Computed values

| formula | functional | remark | minimum bond length from adsorbed-species oxygen to surface rhodium [angstrom] | minimum bond length from adsorbed-species carbon to surface rhodium [angstrom] | minimum bond length from adsorbed-species silicon to surface rhodium [angstrom] | maximum O–C bond distance in the adsorbate [angstrom] | maximum C–C bond distance in the adsorbate [angstrom] | internal O-Si bond length of the adsorbate [angstrom] |
|---|---|---|---|---|---|---|---|---|
| SiH2OC(CF3)(CHC(CF3)(O)) adsorbed on Rh(100) | rev-vdW-DF2 | some starts fell apart, so it may be short-lived | 2.01 | 2.08 | 2.34 | 1.39 | 1.54 | 1.77 |